Simulation summary

Task: estimate the r2SCAN meta-GGA result for Li3Ga(BO3)2 in P-1.
Answer: G-modulus 41 GPa and elastic modulus 103 GPa

Task: estimate the r2SCAN meta-GGA result for ZnTe in F-43m.
Answer: G-modulus 25 GPa and elastic modulus 65 GPa
When it is measured, the shear modulus is 23.5 GPa and the Young's modulus is 61.1 GPa.